- YLaBr6 in P-6: MACE-MPA-0 (machine-learned potential) (remark: doubtful: it relaxed to a cell whose proportions differ from the given one's by over 8%) stiffness matrix element C11 -15.62 GPa, stiffness matrix element C12 25.78 GPa, stiffness matrix element C13 16.96 GPa, stiffness matrix element C33 65.96 GPa, stiffness matrix element C44 18.39 GPa, maximum zone-centre phonon frequency ω_max of the modelled cell 166.9 cm⁻¹